According to DFT (r2SCAN), tetragonal Co2Rh4GaAl (P4/mmm) has a d ln μ/d ln V of the magnetic moment μ of 0.24 and a modulus of hydrostatic compression of 217 GPa.
According to DFT (r2SCAN), monoclinic SrZr(PO4)2 (C2/m) has a magnitude of the Zr quadrupole coupling constant of 37.3 MHz, a highest ν_NQR(Zr) of 10.9 MHz, a zz component of the P electric-field-gradient tensor in its principal axis system of -3.18 ×10²¹ V/m² and a P quadrupolar asymmetry parameter η_Q of 0.04.